Calculated properties

| formula | space group | theory | remark | top optical phonon [cm⁻¹] |
|---|---|---|---|---|
| C$_2$SiTa | P3m1 | DFT-PBEsol | without LO-TO splitting | 731 |